Computed values

| crystal | symmetry | case | functional | remark | result |
|---|---|---|---|---|---|
| ordered Mg2Si0.5Ge0.5 | P4/mmm | +3% uniaxial strain along [100], other dimensions held | PET-MAD-S 1.6+D3(BJ) (machine-learned potential) | - | energy difference ΔE with respect to the unstrained lattice 6.872 meV/atom; σ_uniaxial (tensile > 0) 3.413 GPa |
| ordered W0.5Mo0.5N | Pmc21 | -2.4% biaxial strain in the (010) plane | DFT-PBEsol | doubtful | energy difference ΔE with respect to the unstrained lattice 27.58 meV/atom |
| β-gallium oxide | C2/m | +3% biaxial strain in the (001) plane | DFT-PBEsol | - | energy difference ΔE with respect to the unstrained lattice 17.71 meV/atom; mean biaxial stress (tension positive) 9.622 GPa |
| YLuO3 | P3m1 | +2% biaxial strain in the (11-20) plane, other dimensions held | PET-MAD-S 1.6 (machine-learned potential) | - | energy difference ΔE with respect to the unstrained lattice 9.780 meV/atom; mean biaxial stress (tension positive) 5.734 GPa |
| NbVO5 | Cm | +2.25% shear strain between [010] and [100] | DFT-PBE | - | energy difference ΔE with respect to the unstrained lattice 0.555 meV/atom; stress in shear 0.599 GPa |
| AlCu | P4/mmm | +2.25% biaxial strain in the (001) plane, other dimensions held | vdW-DF-cx | doubtful | energy difference ΔE with respect to the unstrained lattice 10.48 meV/atom |
| Al4HfZrC5 | R3m | +0.8% biaxial strain in the (0001) plane | MACE-MPA-0 (machine-learned potential) | - | energy difference ΔE with respect to the unstrained lattice 2.062 meV/atom; mean biaxial stress (tension positive) 3.311 GPa |
| BC2N | P2221 | +2% uniaxial strain along [001], other dimensions held | DFT-PBEsol | - | energy difference ΔE with respect to the unstrained lattice 6.064 meV/atom; σ_uniaxial (tensile > 0) 17.06 GPa |